{"compound": "MgYAu2", "space_group": "Fm-3m", "method": "r2SCAN", "remark": "doubtful: two programs disagree under PBEsol", "resistivity at 300 K [μΩ cm]": 17.9}
{"compound": "tetragonal Ru2PtNi", "space_group": "P4mm", "method": "r2SCAN", "resistivity at 300 K [μΩ cm]": 14.0}
{"compound": "trigonal Ti2VAlC2", "space_group": "P3m1", "system": "on the lattice of Ti2NbAlC2", "method": "PBEsol", "remark": "doubtful", "resistivity at 300 K [μΩ cm]": 42.5}
{"compound": "tetragonal VZn2Ga", "space_group": "P4/mmm", "method": "r2SCAN", "resistivity at 300 K [μΩ cm]": 8.6}
{"compound": "tetragonal ordered Nb2.5Ta0.5Ir", "space_group": "P-4m2", "method": "PBEsol", "resistivity at 300 K [μΩ cm]": 39.1}
{"compound": "Hf2WSb", "space_group": "P4/mmm", "method": "r2SCAN", "resistivity at 300 K [μΩ cm]": 33.6}
{"compound": "BaY2Ag3", "space_group": "P4/mmm", "method": "PBEsol", "resistivity at 300 K [μΩ cm]": 28.1}
{"compound": "tetragonal Hf4PdCu", "space_group": "P4/mmm", "method": "r2SCAN", "resistivity at 300 K [μΩ cm]": 32.0}